Computed values

Within r2SCAN, Ba<sub>2</sub>RhAgN in P4/mmm is found to have a density of states within about 0.4 eV of the Fermi level of 0.388 states/eV per atom, a shear modulus (Hill average) of 28.35 GPa, a Young's modulus (Hill average) of 73.54 GPa, an elastic constant C11 of 95.10 GPa, an elastic constant C12 of 23.00 GPa and an elastic constant C13 of 28.73 GPa. Within PBEsol, SrMg<sub>6</sub>Al<sub>2</sub> in P4/mmm is found to have a density of states within about 0.4 eV of the Fermi level of 0.422 states/eV per atom. A neutral Nb interstitial in Ba3YNb2O9 in P-3m1 (30-atom cell) was studied in r2SCAN, where its density of states within about 0.4 eV of the Fermi level equals 0.199 states/eV per atom. Palladium-site rhenium (site 1 of 2) in α-NbPd<sub>3</sub> (on 1 of 27 sublattice sites) was studied in r²SCAN+SOC, where its density of states within about 0.4 eV of the Fermi level equals 0.525 states/eV per atom. Within HSE06, Lu substituting for V in VPt3 in Pm-3m (1 in 8) is found to have a density of states within about 0.4 eV of the Fermi level of 0.443 states/eV per atom, a spin polarisation near the Fermi level of 35.33 % and a largest spin moment on one atom of 1.945 μB. A neutral platinum vacancy (site 2 of 3) in IrPt<sub>3</sub>Ge<sub>4</sub> in Pm (periodic cell with 32 atoms) was studied in r2SCAN, where its density of states within about 0.4 eV of the Fermi level equals 0.263 states/eV per atom. Within vdW-DF-cx, MgTi<sub>2</sub>Rh<sub>3</sub> in P4/mmm is found to have a density of states within about 0.4 eV of the Fermi level of 0.785 states/eV per atom. A neutral fluorine vacancy (site 2 of 2) in RbPd<sub>2</sub>F<sub>5</sub> in Imma (periodic cell with 32 atoms) was studied in r²SCAN+SOC, where its density of states within about 0.4 eV of the Fermi level equals 0.304 states/eV per atom. A neutral copper vacancy (site 2 of 3) in La<sub>2</sub>Cu<sub>4</sub>Zn<sub>3</sub>In in P-4m2 (periodic cell with 30 atoms) was studied in PBEsol, where its density of states within about 0.4 eV of the Fermi level equals 0.664 states/eV per atom. Boron-site tellurium in hexagonal vanadium diboride (3.12% Te doping) was studied in HSE06, where its density of states within about 0.4 eV of the Fermi level equals 0.330 states/eV per atom. Aluminum-site thallium in V<sub>3</sub>W<sub>2</sub>Al in P4/mmm (on 1 of 4 sublattice sites) was studied in vdW-DF3-opt2 (remark: doubtful: the average over energy may be far from the value at the Fermi level itself, and can even change the other way), where its density of states within about 0.4 eV of the Fermi level equals 0.873 states/eV per atom. Gold-site vanadium in purple plague (AuAl<sub>2</sub>) (on 1 of 8 sublattice sites) was studied in LDA, where its density of states within about 0.4 eV of the Fermi level equals 0.402 states/eV per atom.